Calculations on H-decorated O vacancy near the interface of amorphous HfO2 on amorphous InGaZn4O7 (1.8 Å deep in a-InGaZn4O7, measured from interface 1) with TASK (remark: one site in one model; a metastable level in HSE06; the glass itself may hold the carrier; the passivant doesn't stay bonded at the defect; includes a wider rearrangement of the stack; the same calculation in HSE06 missed its lab check) yield a +3/+2 trap level above the valence band edge of amorphous InGaZn4O7 of 2.17 eV and a +2/+1 trap level above the valence band edge of amorphous InGaZn4O7 of 1.93 eV.
Calculations on H_i near the a-Al2O3/a-InGaZn4O7 interface (2.2 Å from interface 1 in a-InGaZn4O7, bonded to 1 O for q = +1 and to 2 Ga for q = -1) with TASK (remark: one site in one model; one charge is only metastable; the same calculation in HSE06 missed its lab check) yield a +1/0 trap level above the valence band edge of amorphous InGaZn4O7 of 4.76 eV.